reaction TiI4(g) + 7/3 SiH3CH3(g) → TiSi(s) + 4/3 SiI3CH3(g) + 3 H2(g) + CH4(g) | RPBE//rev-vdW-DF2 (remark: this method missed its lab check, putting depositions too far uphill) | electronic energy change of the reaction, ΔE: 0.01 eV | Δ$_r$G at 200 °C, p$_i$ = 1 bar for every gas: -0.84 eV | Δ$_r$G at 300 °C, p$_i$ = 1 bar for every gas: -1.00 eV | Δ$_r$G at 400 °C, p$_i$ = 1 bar for every gas: -1.18 eV
hydroxylated α-Al$_2$O$_3$(0001) surface with 15.3 bridging OH groups per nm², band of the O-H stretch of hydrogen-bonded OH bonded to three Al (one mode per cell) at the reacting site after the step O-SiMe3* + AlMe3 → O-AlMe2* + SiMe4 (earlier: SiMe3(NMe2) binds at O-H and loses NMe2 as HNMe2), cell area 1.4 nm² | DFT (PBEsol) (remark: not checked against measurements; the product may have lower forms) | per-cell infrared absorption intensity for light polarized normal to the surface: 9.7 km/mol
the aqueous cleavage of the In-N bond of In(OH)2(H2O)-NHIn(OH)2(H2O) (a cluster model of InN) by H2O2 (keeping its O-O bond), 3 further explicit waters, etchant at 1 mol/L, a path on which the metal first binds the new group | PBE0-D3(BJ)/SMD//B3LYP-D4 (remark: this method missed its lab check; the metal has fewer neighbors than in many solids, so may react far more easily than its film; the metal may hold too few waters; ωB97M-V's barriers on metals are below measured ones; forms with a further bridge, which can be much lower, were left out) | overall free-energy barrier ΔG‡ (25 °C, largest climb from the reactants or any earlier minimum): 56.9 kJ/mol | log10 k (Eyring, per bond, k in s⁻¹, 25 °C, 1 M etchant): 2.8
SiO$_2$(101) (α-cristobalite, 4.9 single silanols/nm²), gain peak (mostly the C-O stretch of CO bonded to Ru; the lower in wavenumber of 2 such) in the infrared difference spectrum (after less before, reacting groups only, field normal to the surface, 20 cm-1 line width) of the step Ru(chd)(CO)3 → Ru(chd)(CO)2* + CO (chd = 1,3-cyclohexadiene), cell area 1.6 nm² | r²SCAN+rVV10 (remark: not checked against measurements; the product may have lower forms) | increase in infrared intensity per cell (equivalent single line of the same height): 7.7 km/mol
C-type (bixbyite) Y$_2$O$_3$(111) without adsorbates, C atom (in C3H9Si; bonded to 3 H and Si, and to Y of the surface) of reacted SiMe3Cl (split into C3H9Si (on O and Y) and Cl (on Y)), coverage = 0.52/nm2 | PBEsol ΔSCF on r²SCAN+rVV10 geometries (remark: its lab check passed, but had no case like this; other products may be lower) | C 1s core-level binding energy (CLBE, from the surface's pre-adsorption vacuum level, aligned to one measured peak): 289.61 eV
OH-containing amorphous SiO$_2$ (OH/Si molar ratio 1/6, cell composition Si$_{36}$O$_{75}$H$_6$), reaction Si-O + HBr → Si-Br + H-O of one molecule with one Si-O bond, single typical site: bond length 1.59 Å, Si under attack with 4 O neighbors, departing O with 2 Si neighbors and a bond angle of 172° | r²SCAN+rVV10 (remark: not checked against measurements; the glass is a bond-switching model) | relative energy ΔE of the reactant complex (free gas + empty glass = 0): 0.46 eV
non-crystalline InGaZnO$_4$, Ga atom (bonded to 5 O; 3.29 Å from the defect) at an O vacancy (charge +2; the missing O was bonded to 2 In and 2 Ga; nearest metals In at 2.2 Å, Ga at 2.3 Å, Ga at 2.4 Å, In at 2.7 Å and Ga at 3.3 Å) | DFT (r2SCAN) (remark: not checked against measurements; a learned potential made the glass; without the cell's charged background, about 0.2 eV higher per unit of positive charge; with the core hole its sign may differ) | initial-state Ga 1s core-level binding energy shift relative to the Ga average in the defect-free film: -0.26 eV | initial-state chemical shift of the Ga 1s XPS binding energy from the same atom's defect-free value: 0.28 eV
isolated slab with 8 metal-atom layers built from bulk ferroelectric Pca21 ZrO$_2$ in the (011) orientation, polar axis along c, under -1.5% biaxial strain, clean surfaces | r²SCAN+rVV10 (remark: not checked against measurements; it may have no barrier to the lower form; only metastable) | ⟨M–O⟩ bond length of 2-coordinated O at the negative polar (P⁻) termination: 2.01 Å | average net Bader charge of O with 2 cation neighbors at the P− surface: -1.25 e | ⟨M–O⟩ bond length of 3-coordinated O at the negative polar (P⁻) termination: 2.13 Å | average net Bader charge of O with 3 cation neighbors at the P− surface: -1.31 e